DFT results

compound & symmetry & system & functional & surface energy γ [J m-2] \\
\hline
HfO$_5$Y$_2$ & Cmcm & (023) slab & DFT (r2SCAN) & 1.14 \\